First-principles data

- β-gallium sesquioxide [C2/m, No. 12], complex of Hf replacing Ga and Cl replacing O: hybrid DFT (HSE06) (remark: shallow levels aren't counted) charge state stable across the entire band gap 2 e
- zinc-blende InP [F-43m], Se on P's site next to Si on In's site: hybrid DFT (HSE06) (remark: shallow levels aren't counted) charge state stable across the entire band gap 2 e